We ran PET-OMAD, Reuss's bound at 300 K, on a structure that the potential relaxed and DFT didn't on cubic NbRuSb (space group F-43m) and found that its Reuss bulk modulus at 300 K by a learned potential is 162.8 GPa.
When cubic scandium arsenide (ScAs) (space group Fm-3m) is calculated with PET-OMat, Reuss's bound at 300 K (on a structure that the potential relaxed and DFT didn't), the Reuss bulk modulus at 300 K by a learned potential is 80 GPa.